Computed values

Calculations on one impact of a neutral 25 eV Ar atom on low-cristobalite SiO2(101) bearing 4.9 OCH3/nm² (incident along the normal, on a line that passes 2.00 Å from H 1.9 Å above the top and 1.51 Å from H 0.6 Å above the top, slab at 0 K) with r2SCAN molecular dynamics (remark: not checked against measurements; one trajectory, not a mean) yield a relaxed depth of the Ar that stays below the host's highest atom, negative above it of 3.5 Å, a distance from the Ar that stays to the nearest O atom (after relaxing) of 2.58 Å, a number of ruptured slab bonds left unhealed between the remaining atoms after relaxation of 0.00 and a number of new bonds in the slab between the atoms that remain, after relaxing of 0.00.